Calculated properties

[r2SCAN+rVV10] bare (100) face of MgO, surface Mg atom (bonded to 5 O; level with the surface's top heavy atom; one of 16 alike): distance from Mg to its nearest bonded O neighbour = 2.08 Å, max. Mg-O bond distance = 2.10 Å